Simulation summary

Compound; Space group; System; Functional; Remark; Result
tetragonal Ti2Ga2SnGe; P4mm; (001) plane strained biaxially by -1.2%; MACE-MPA-0 (machine-learned potential); -; "energy relative to the unstrained cell 2.470 meV/atom; mean in-plane stress, positive in tension -1.873 GPa"
L10-ordered PtFe; -; -4.5% biaxial strain parallel to (110), zero out-of-plane strain; MEAM (force field); not the ground state; "energy relative to the unstrained cell 91.58 meV/atom; mean in-plane stress, positive in tension -27.47 GPa"
CuPt-ordered GaAlAs2; R3m; +2% biaxial strain in the (0001) plane; PET-MAD-S 1.6 (machine-learned potential); -; "energy relative to the unstrained cell 8.564 meV/atom; mean in-plane stress, positive in tension 2.884 GPa"
willemite-II Si3N4; -; ε_[001] = +1.6%, uniaxial; PBE; -; "energy relative to the unstrained cell 1.833 meV/atom; uniaxial stress, positive in tension 3.871 GPa"
rutile (TiO2); -; (001) plane strained biaxially by +0.75%; PBEsol; -; "energy relative to the unstrained cell 1.085 meV/atom; mean in-plane stress, positive in tension 2.696 GPa"
RuAl2; I4/mmm; +2% uniaxial strain along [100], other dimensions held; SevenNet-0 (machine-learned potential); -; "energy relative to the unstrained cell 3.604 meV/atom; uniaxial stress, positive in tension 3.874 GPa"
MoTe2; -; free-standing 2D crystal, biaxial strain ε_∥ = +3.6%; PET-OMat-S (machine-learned potential); -; "energy relative to the unstrained cell 28.59 meV/atom; mean in-plane stress, positive in tension 3.233 N/m"
CuAlTi2O6; R3; -0.75% biaxial strain in the (0001) plane; PET-MAD-S 1.6 (machine-learned potential); -; "energy relative to the unstrained cell 1.651 meV/atom; mean in-plane stress, positive in tension -3.534 GPa"
Nb2CN; P4/nmm; -2.4% uniaxial strain along [001]; PET-OMAD-S (machine-learned potential); -; "energy relative to the unstrained cell 9.762 meV/atom; uniaxial stress, positive in tension -12.67 GPa"
monoclinic Mg3CdZn2O6; Cm; (001) plane strained biaxially by -2%; PBEsol; -; "energy relative to the unstrained cell 4.780 meV/atom; mean in-plane stress, positive in tension -3.022 GPa"
W2S3Se; -; sheet, +0.75% biaxial strain in its plane; PBE; -; "energy relative to the unstrained cell 1.660 meV/atom; mean in-plane stress, positive in tension 1.233 N/m"
orthorhombic Pb2TiSnO6; Pmm2; (100) plane strained biaxially by +1%; MACE-MPA-0 (machine-learned potential); -; "energy relative to the unstrained cell 1.408 meV/atom; mean in-plane stress, positive in tension 1.584 GPa"